First-principles data

TaIr2 (space group Fd-3m) by MACE-MPA-0 (machine-learned potential) => energy of formation -0.23 eV per atom
ScCo2Ga4 (space group R-3m) by rVV10 (remark: doubtful: it includes the strain energy of another functional's geometry) => energy of formation -0.32 eV per atom